Computed values

| Compound | Case | Functional | Remark | Result |
|---|---|---|---|---|
| acid ionization reaction C2H7O7P2⁻(aq) ⇌ H⁺(aq) + C2H6O7P2²⁻(aq) | ligand, in any protonation state: 1-hydroxyethane-1,1-diphosphonate | r²SCAN-D4/SMD//B3LYP-D4 with 12 explicit outer waters | the method's mean absolute error on like measurements is 2.0 log units | pKa (25 °C) 0.1 |
| aqueous-phase reaction C4H6O4 = C4H5O4⁻ + H⁺ | ligand, in any protonation state: succinate | ωB97M-V/SMD//B3LYP-D4 with 12 explicit outer waters | the method's mean absolute error on like measurements is 1.1 log units | pKa (25 °C) 4.8; standard reaction free energy ΔG° at 25 °C 27.3 kJ/mol |
| the aqueous equilibrium [SiF(OH)4]⁻ ⇌ [SiO2F(OH)]²⁻ + H2O + H⁺ | - | r²SCAN-D4/SMD//B3LYP-D4 with 12 explicit outer waters | the same calculation in ωB97M-V/SMD missed its lab check; the method's mean absolute error on like measurements is 2.6 log units | pKa (25 °C) 7.3 |
| acid dissociation [Ru(NH3)2(H2O)4]²⁺ ⇌ [Ru(NH3)2(OH)(H2O)3]⁺ + H⁺ in water | - | r²SCAN-D4/SMD//B3LYP-D4 with 12 explicit outer waters | the same calculation in ωB97M-V/SMD missed its lab check; the method's mean absolute error on like measurements is 2.6 log units | pKa (25 °C) 7.8 |
| H⁺ release on reaction of aqueous [OsO4(OH)]⁻ with H2O to form [OsO4(OH)2]²⁻ | - | r²SCAN-D4/SMD//B3LYP-D4 with 12 explicit outer waters | the same calculation in ωB97M-V/SMD missed its lab check; the method's mean absolute error on like measurements is 2.6 log units | pKa (25 °C) 11.0 |
| the aqueous equilibrium H3PO2 ⇌ H2PO2⁻ + H⁺ | ligand, in any protonation state: hypophosphite | DLPNO-CCSD(T)/CBS//B3LYP-D4 plus ωB97M-V/SMD solvation with no outer waters and a literature proton hydration energy | the same calculation in ωB97M-V/SMD missed its lab check; the method's mean absolute error on like measurements is 3.2 log units | pKa (25 °C) 3.7 |
| [Sb(OH)5(H2O)] = [Sb(OH)6]⁻ + H⁺ in aqueous solution | - | ωB97M-V/C-PCM//B3LYP-D4 with no outer waters and a literature proton hydration energy | the same calculation in ωB97M-V/SMD missed its lab check | pKa (25 °C) -0.6 |
| aqueous deprotonation reaction [Ru(OH)(H2O)5]⁺ → [Ru(OH)2(H2O)4] + H⁺ | - | r²SCAN-D4/SMD//B3LYP-D4 with 12 explicit outer waters | the same calculation in ωB97M-V/SMD missed its lab check; the method's mean absolute error on like measurements is 2.6 log units | pKa (25 °C) 7.5 |